First-principles data

MACE-MPA-0 (machine-learned potential) predicts that In2GaSb3 (C2221) has a shear modulus (Hill average) of 20.27 GPa, a Young's modulus (Hill average) of 52.62 GPa, a highest zone-centre vibration of the computed cell of 194.5 cm⁻¹ and an energy relative to the I-4m2 order of -5.888 meV/atom.